First-principles data

Hg2(S3)(SO4) in P-1, #2 by HSE06 → calculated minimum vertical gap between the valence and conduction bands 2.33 eV
Y2Bi12HfOsO24 in R-3 by r²SCAN → enthalpy of formation -1.68 eV atom⁻¹
brannerite-type ZnV2O6 in C2/m by r²SCAN+U → shear elastic modulus 38 GPa, Young's modulus E 95 GPa
Nd2Ni2Al(013) surface in Immm, #71, ISPIN = 1 by r²SCAN → surface formation energy 1.20 J m-2